Calculated properties

crystal; symmetry; case; method; ionisation energy [eV]
HgB4O7; Pmn21; (110) surface; r2SCAN; 7.26